Compound & Symmetry & System & observed & Functional & Remark & Result \\
\hline
LaScNb2O8 & Cm & - & - & PBEsol & doubtful & directional harmonic mean hole mass ⟨1/mh*⟩⁻¹ 5.669 m_0 \\
silicon diselenide (SiSe2) & I-42d & - & SiSe2 (phase not stated): band gap 2.4 eV & PBEsol & - & calculated energy band gap 2.26 eV \\
YTaSi2 & Pmc21 & - & - & PBEsol & - & formation energy -0.61 eV/atom \\
Cs2V2I3Br3 & P-6m2 & 1 + 1 superlattice & - & r2SCAN & doubtful & directional harmonic mean hole mass ⟨1/mh*⟩⁻¹ 3.644 m_0 \\
TaWSe4 & P-6m2 & - & - & LDA & doubtful: it includes the strain energy of another functional's geometry & formation energy -0.69 eV/atom \\
palladium diarsenide (PdAs2) & C2/c & - & - & GLLB-SC & doubtful: the k-points may have missed a band edge, or a crossing of bands & electron effective mass m* 0.17 m_0 \\
α-hafnium & - & - & - & PBE & - & average DOS within approximately ±0.4 eV of the Fermi level 0.909 states/eV per atom; Drude plasma energy ħω_p averaged over directions 4.160 eV; in-plane Drude plasma frequency 4.092 eV; ħω_p,c 4.292 eV; direction-averaged ρλ 13.81 10⁻¹⁶ Ω m²; in-plane ρ0 × λ (⊥ c) 15.11 10⁻¹⁶ Ω m² \\
RbCuS2 & Cmcm & - & - & r2SCAN & - & formation energy -0.69 eV/atom \\
In2GaN3 & P3m1 & - & - & PBEsol & - & average volume per atom 14.1 Å³/atom \\
ZnMnSeS & P3m1 & 4 + 4 superlattice & - & PBE & - & maximum atom-resolved spin moment 4.357 Bohr magnetons \\
Janus SnSSe & P3m1 & - & - & PET-MAD-S 1.6+D3(BJ) (machine-learned potential) & - & stiffness matrix element C44 10.04 GPa; VRH Poisson's ratio 0.271 \\
W6ReMo & P-4m2 & 1 + 1 superlattice & - & MACE-MPA-0 (machine-learned potential) & - & ΘD (elastic) 297.8 K \\
InBSb2 & P-4m2 & - & - & PBE & - & a-axis lattice constant 4.110 Å; c lattice constant 6.267 Å; mass per unit volume 5.790 g/cc; mean nearest-neighbour (NN) spacing 2.498 Å; average distance between In and its 4 nearest neighbours 2.797 Å \\
silver tantalate (AgTaO3) & R-3c & - & - & PBEsol & - & formation energy -2.05 eV/atom \\
VS2 & - & sheet, two layers, turned 180°, S over a hollow & - & HSE06 & - & maximum atom-resolved spin moment 1.132 Bohr magnetons \\
WMoCo3Ni3 & P3m1 & 2 + 2 superlattice & - & RPBE & - & average DOS within approximately ±0.4 eV of the Fermi level 1.024 states/eV per atom \\